Simulation summary

HSE06 (relaxed in HSE06) + transition-state theory with r2SCAN prefactors gives a-In-Ga-O (In:Ga = 1:5) containing an H_i defect (180-atom supercell, sample 1) (remark: a learned potential made the glass; the activation energy is too high, to judge by measurements) a common logarithm of the defect's diffusion coefficient in cm² s⁻¹, charge state +1, 100 °C of -20.0.
r2SCAN + transition-state theory predicts that amorphous indium gallium zinc oxide (In:Ga:Zn = 1:1:2 in atomic ratio) with interstitial hydrogen (162-atom supercell, sample 1) (remark: a learned potential made the glass; the activation energy is too high, to judge by measurements) has a common logarithm of the defect's diffusion coefficient in cm² s⁻¹, charge state +1, 100 °C of -16.9.
r2SCAN + transition-state theory predicts that a-Sn-Zn-O (Sn:Zn = 1:1) containing an H_i defect (155-atom supercell, sample 3) (remark: a learned potential made the glass; the activation energy is too high, to judge by measurements on In-Ga-Zn oxides) has a common logarithm of the defect's diffusion coefficient in cm² s⁻¹, charge state +1, 100 °C of -15.6, a common logarithm of the defect's diffusion coefficient in cm² s⁻¹, charge state +1, 200 °C of -12.8, a common logarithm of the defect's diffusion coefficient in cm² s⁻¹, charge state +1, 300 °C of -11.0 and a common logarithm of the defect's diffusion coefficient in cm² s⁻¹, charge state +1, 400 °C of -9.7.
r2SCAN + transition-state theory gives amorphous indium tin zinc oxide (In:Sn:Zn = 4:1:1 in atomic ratio) with interstitial hydrogen (150-atom supercell, sample 4) (remark: a learned potential made the glass; the activation energy is too high, to judge by measurements on In-Ga-Zn oxides) a common logarithm of the defect's diffusion coefficient in cm² s⁻¹, charge state +1, 100 °C of -17.0, a common logarithm of the defect's diffusion coefficient in cm² s⁻¹, charge state +1, 200 °C of -13.6, a common logarithm of the defect's diffusion coefficient in cm² s⁻¹, charge state +1, 300 °C of -11.4 and a common logarithm of the defect's diffusion coefficient in cm² s⁻¹, charge state +1, 400 °C of -9.9.
HISS + transition-state theory with r2SCAN prefactors predicts that H_i in a-InGaZnO4 (168-atom supercell, sample 8) (remark: a learned potential made the glass; the activation energy is too high, to judge by measurements; corrected for the glass's own relaxation) has a common logarithm of the defect's diffusion coefficient in cm² s⁻¹, charge state +1, 100 °C of -19.9, a common logarithm of the defect's diffusion coefficient in cm² s⁻¹, charge state +1, 200 °C of -16.1, a common logarithm of the defect's diffusion coefficient in cm² s⁻¹, charge state +1, 300 °C of -13.6 and a common logarithm of the defect's diffusion coefficient in cm² s⁻¹, charge state +1, 400 °C of -11.9.
r2SCAN + transition-state theory gives amorphous indium gallium tin oxide (In:Ga:Sn = 4:1:1 in atomic ratio) with interstitial hydrogen (155-atom supercell, sample 5) (remark: a learned potential made the glass; the activation energy is too high, to judge by measurements on In-Ga-Zn oxides) a common logarithm of the defect's diffusion coefficient in cm² s⁻¹, charge state +1, 100 °C of -20.3, a common logarithm of the defect's diffusion coefficient in cm² s⁻¹, charge state +1, 200 °C of -16.3, a common logarithm of the defect's diffusion coefficient in cm² s⁻¹, charge state +1, 300 °C of -13.6 and a common logarithm of the defect's diffusion coefficient in cm² s⁻¹, charge state +1, 400 °C of -11.7.
r2SCAN + transition-state theory gives amorphous indium gallium zinc oxide (In:Ga:Zn = 3:1:2 in atomic ratio) with interstitial hydrogen (averaged over samples) (remark: a learned potential made the glass; the activation energy is too high, to judge by measurements) a common logarithm of the defect's diffusion coefficient in cm² s⁻¹, charge state +1, 100 °C of -17.3, a common logarithm of the defect's diffusion coefficient in cm² s⁻¹, charge state +1, 200 °C of -14.0 and a common logarithm of the defect's diffusion coefficient in cm² s⁻¹, charge state +1, 300 °C of -11.9.
r2SCAN + transition-state theory gives oxygen vacancy in amorphous gallium–zinc oxide (Ga:Zn atomic ratio 1:5) (150-atom supercell, sample 7) (remark: a learned potential made the glass; not checked against measurements; corrected for the glass's own relaxation) a common logarithm of the defect's diffusion coefficient in cm² s⁻¹, charge state +2, 100 °C of -21.2, a common logarithm of the defect's diffusion coefficient in cm² s⁻¹, charge state +2, 200 °C of -17.0, a common logarithm of the defect's diffusion coefficient in cm² s⁻¹, charge state +2, 300 °C of -14.2 and a common logarithm of the defect's diffusion coefficient in cm² s⁻¹, charge state +2, 400 °C of -12.3.